A Si substitutional on Ga (site 1 of 3) in ordered Sc0.25In0.375Ga0.375N in #156 (substituted fraction x = 1/12) was studied in PET-MAD-S 1.6 (machine-learned potential), where its substitution energy equals -1.06 eV.
CoNi3Pt4Se16 in #1 was studied in r2SCAN+rVV10, where its energy of formation equals -0.39 eV/atom.
The (100) face of YCo2BGe in #107 (thickness t = 3.7 Å) was studied in r²SCAN, where its mean distance to the nearest neighbour equals 2.181 Å, its distance between the film's outermost nuclei equals 2.602 Å and its shortest distance between two atoms equals 1.910 Å.
Within PBEsol, the (11-20) face of RuCoNi2 in #166 (thickness t = 5.1 Å) is found to have a theoretical band gap of 0.00 eV.
Within SOGGA, BaSrScBiO6 in #146 (remark: doubtful: the cell and its end members may not have kept one structure) is found to have an energy of mixing from Ba2ScBiO6 and Sr2ScBiO6 in the R-3 structure of 7.791 meV/atom.
A P substitutional on Se (site 1 of 2) in BaGa2Se4 in #66 (substituted fraction x = 1/16) was studied in r²SCAN, where its lattice constant a equals 6.298 Å, its lattice constant b equals 11.35 Å, its lattice constant c equals 11.48 Å, its mean distance from the doped site to its 2 nearest neighbours equals 2.354 Å and its change in volume per atom equals -0.391 %.
The (001) face of cotunnite PbCl2 (thickness t = 5.0 Å) was studied in LDA, where its ionization energy equals 7.25 eV.
Mg2PdAu8 in C2/m was studied in PET-OMAD-S (machine-learned potential), where its volume equals 16.6 Å³/atom.
Within BEEF-vdW, the (100) face of AuAgIn in #129 (thickness t = 8.9 Å) (remark: doubtful) is found to have a density of states within about 0.2 eV of the Fermi level of 0.327 states/eV per atom.
Within BEEF-vdW, the (100) face of Co3Al2B2 in #65 (thickness t = 4.4 Å) is found to have a theoretical band gap of 0.00 eV.
A neutral vacant Sc site (next to 1 As, 2 Se and 3 Te) in ordered Sc3AsTe1.5Se0.5 in #12 (cell size N_atoms = 36) was studied in r2SCAN+SOC, where its density of states within about 0.4 eV of the Fermi level equals 0.463 states/eV per atom.
The (11-20) face of CsCrTe2 in #166 (thickness t = 6.2 Å) was studied in PBEsol, where its surface energy equals 0.37 J/m2.